Crystal, Case, Theory, Remark, A_iso(⁶⁹Ga) [MHz], Ga-69 dipolar hyperfine constant A_dip (A∥ = A_iso + 2A_dip) [MHz]
wurtzite GaN, "defect pair of Ga-site Ge and a vacant Ga site (GeGa–VGa), charge 0, spin 1, about C1 symmetry, nucleus: Ga with 4 N at 1.93 to 1.96 Å, 3.33 Å from the atom with the most spin", PBEsol on HSE06 geometries, the isotropic part lacks core polarization, -38.7, 0.69